Calculated properties

Calculations on Ni2RuPt (I-4m2, #119) with r²SCAN + spin-orbit coupling yield a magnetic anisotropy energy density of -5.74 MJ/m³ and a magnetic anisotropy energy (MAE) of -0.90 meV per magnetic atom. With r²SCAN + spin-orbit coupling, we obtain for manganese phosphorus trisulfide (MnPS3) (P2_1/c, #14) a magnetic anisotropy energy density of 0.0026 MJ/m³ and a magnetic anisotropy energy (MAE) of 0.0017 meV per magnetic atom.